Simulation summary

r2SCAN+rVV10 shifted to the HSE06 gap predicts that LaAgSn2Te4 (P2/m) has a calculated absorption onset relative to the band gap of 0.53 eV, a photon energy at which the direct absorption coefficient reaches 10 μm⁻¹ of 1.72 eV, a direct-transition absorption coefficient α(589 nm) of 37 per μm and an ideal PCE at 0.5 μm absorber thickness (direct transitions only) of 15.8 %.
r2SCAN+U shifted to the HSE06 gap gives Gd3MoO7 (P212121, orthorhombic) a calculated absorption onset relative to the band gap of 0.24 eV, a photon energy at which the direct absorption coefficient reaches 10 μm⁻¹ of 3.48 eV, a direct-transition absorption coefficient α(589 nm) of 0.00 per μm and an ideal PCE at 0.5 μm absorber thickness (direct transitions only) of 9.7 %.